C(0001) (graphite), one impact of a neutral 14 eV Ar atom, incident at 60° from the normal, on a line that passes 1.80 Å from C at the top and 0.95 Å from C at the top, slab at 0 K, depths below the host's highest atom, negative above it | r2SCAN molecular dynamics (remark: one trajectory, not a mean) | distance from the projectile to its nearest atom (at 1.3 fs): 3.48 Å | distance from the projectile to its nearest atom (at 9.2 fs): 3.19 Å | distance from the projectile to its nearest atom (at 17.1 fs): 2.86 Å | distance from the projectile to its nearest atom (at 25.1 fs): 2.50 Å | distance from the projectile to its nearest atom (at 33.4 fs): 2.35 Å | distance from the projectile to its nearest atom (at 42 fs): 2.34 Å
clean (100)-oriented tungsten surface, one impact of a neutral 15 eV He atom, incident along the normal, on a line that passes 0.42 Å from W at the top and 1.76 Å from W 1.5 Å below the top, slab at 0 K, depths below the host's highest atom, negative above it | r2SCAN molecular dynamics (remark: one trajectory, not a mean) | distance from the projectile to its nearest atom (at 14.7 fs): 1.89 Å | distance from the projectile to its nearest atom (at 17.3 fs): 2.27 Å | distance from the projectile to its nearest atom (at 19.8 fs): 2.50 Å | distance from the projectile to its nearest atom (at 22.3 fs): 2.87 Å | distance from the projectile to its nearest atom (at 24.8 fs): 3.32 Å | distance from the projectile to its nearest atom (at 27.3 fs): 3.84 Å
clean (100) surface of silicon with buckled dimers in a p(2×2) arrangement, one impact of a neutral 15 eV Ar atom, incident along the normal, aimed at a point 0.1 Å from the middle of the widest gap between the top atoms, on a line that passes 2.00 Å from Si 1.4 Å below the top and 0.10 Å from Si 2.7 Å below the top, slab at 0 K, depths below the host's highest atom, negative above it | r2SCAN molecular dynamics (remark: one trajectory, not a mean) | distance from the projectile to its nearest atom (at 87.7 fs): 2.85 Å | distance from the projectile to its nearest atom (at 212.7 fs): 3.09 Å | distance from the projectile to its nearest atom (at 338.7 fs): 2.92 Å | distance from the projectile to its nearest atom (at 464.7 fs): 3.54 Å | distance from the projectile to its nearest atom (at 587.7 fs): 4.13 Å
clean (111)-oriented platinum surface, one impact of a neutral 6.8 eV Xe atom, incident at 45° from the normal, on a line that passes 1.72 Å from Pt at the top and 1.99 Å from Pt at the top, slab at 0 K, depths below the host's highest atom, negative above it | r2SCAN molecular dynamics (remark: one trajectory, not a mean) | distance from the projectile to its nearest atom (at 135.2 fs): 2.57 Å | distance from the projectile to its nearest atom (at 187.8 fs): 2.67 Å | distance from the projectile to its nearest atom (at 237.7 fs): 3.37 Å | distance from the projectile to its nearest atom (at 287.2 fs): 3.95 Å | distance from the projectile to its nearest atom (at 336.8 fs): 4.47 Å
clean (111)-oriented copper surface, one impact of a neutral 15 eV Ar atom, incident along the normal, aimed at a point 0.1 Å from the middle of the widest gap between the top atoms, on a line that passes 1.36 Å from Cu at the top and 1.47 Å from Cu at the top, slab at 0 K, depths below the host's highest atom, negative above it | r2SCAN molecular dynamics (remark: one trajectory, not a mean) | distance from the projectile to its nearest atom (at 65.5 fs): 2.35 Å | distance from the projectile to its nearest atom (at 88.9 fs): 2.90 Å | distance from the projectile to its nearest atom (at 110.4 fs): 3.29 Å | distance from the projectile to its nearest atom (at 130.5 fs): 3.74 Å | distance from the projectile to its nearest atom (at 150.5 fs): 4.24 Å